CdKP (space group P6_3/mmc) was studied in LDA, where its lowest optical phonon at the zone centre (negative if imaginary) equals 50.98 cm⁻¹.